[r2SCAN+U] garnet Y₃Fe₃Sc₂O₁₂: calculated E_g (direct) = 2.98 eV, calculated band gap including spin-orbit coupling = 2.91 eV
[r²SCAN] Na₅YSb₄Te₁₀ in I4₁/a: calculated energy band gap = 1.4 eV